According to our DFT code (LDA), the high-k/metal gate stack of TiC over 2.1 nm HfO2 over 0.5 nm SiO2 with 3 C incorporated in the oxygen plane has a gate voltage at threshold of 0.596 V, a log10 gate leakage of -5.79 A/cm², a channel charge density of 1.71 10¹²/cm², an effective metal work function of 4.79 eV and a work of separation per unit area of 9.19 J m⁻².
According to our DFT code (LDA), MOS stack (gate WC, dielectric 2.8 nm HfO2, IL 0.4 nm SiO2) with 1 Pd and 2 Pt at the contact plane and 1 N at the O plane has a gate voltage at threshold of 0.661 V, a log10 gate leakage of -9.18 A/cm², a channel charge density of 0.748 10¹²/cm², an effective metal work function of 4.87 eV and a work of separation per unit area of 4.72 J m⁻².
According to VASP (PBE), the TiN/2.2 nm HfO2/0.5 nm SiO2 gate stack whose O layer contains 1 C and 2 N has a gate voltage at threshold of 0.166 V, a log10 gate leakage of -3.90 A/cm² and an effective metal work function of 4.37 eV.